Calculated properties

Q: What does DFT-PBE give for a Lu atom occupying a vanadium lattice site (Lu_V) in Ca3VCAs2 (No. 187) (1 in 4) (remark: doubtful: it includes the strain energy of another functional's geometry)?
A: The substitution energy is -1.76 eV.

Task: estimate the PET-MAD-S 1.6 (machine-learned potential) result for an Al atom occupying a Ge lattice site (Al_Ge) in ordered Si0.5Ge0.5 (No. 45) (1 in 16).
Answer: substitution energy 0.18 eV

Q: What does MACE-MPA-0 (machine-learned potential) give for a Sb atom occupying a Bi lattice site (Sb_Bi) (7-fold site) in MnBi2Se4 (No. 2) (1 in 8) (remark: not the ground state)?
A: The substitution energy is 0.27 eV.

Task: estimate the DFT-r2SCAN result for Si substituting for Ga (site 1 of 3) in InGa3N4 (P3m1) (1 in 12) (remark: doubtful: it includes the strain energy of another functional's geometry).
Answer: substitution energy -0.20 eV

Q: What does WC give for a Zn atom occupying a Li lattice site (Zn_Li) in lithium indium oxide (No. 141) (1 in 8) (remark: doubtful: it includes the strain energy of another functional's geometry)?
A: The substitution energy is 2.51 eV.

Task: estimate the PET-OMat-S+D3(BJ) (machine-learned potential) result for a Bi atom occupying a Sn lattice site (Bi_Sn) (site 1 of 2) in ordered Sn0.75Ge0.25Se2 (No. 164) (1 in 9).
Answer: substitution energy 0.81 eV

Task: estimate the DFT-PBEsol result for Fe substituting for Ti (site 1 of 2) in BaSrTi2O6 (Pmm2) (1 in 8) (remark: doubtful: the cell isn't fully relaxed).
Answer: substitution energy 6.46 eV

Task: estimate the DFT-PBEsol result for a Pb atom occupying an In lattice site (Pb_In) (site 3 of 3) in ordered In0.5Al0.5N (No. 156) (1 in 9).
Answer: substitution energy 2.39 eV

Q: What does MACE-MPA-0 (machine-learned potential) give for a La atom occupying a Zr lattice site (La_Zr) in ordered Hf0.5Zr0.5O2 (No. 50) (1 in 4)?
A: The substitution energy is 1.74 eV.

Q: What does DFT-PBE give for Hg substituting for Na in nitratine (NaNO3) (R-3c) (1 in 8)?
A: The substitution energy is 4.22 eV.

Task: estimate the r2SCAN+D3(BJ) result for a Cl atom occupying a S lattice site (Cl_S) (site 1 of 3) in Cd5BeS3Se3 (No. 156) (1 in 12) (remark: doubtful: it includes the strain energy of another functional's geometry).
Answer: substitution energy 0.87 eV

Task: estimate the PBE+D3(BJ) result for a P atom occupying a S lattice site (P_S) (site 2 of 3) in LiTi3S6 (No. 164) (1 in 18).
Answer: substitution energy 2.05 eV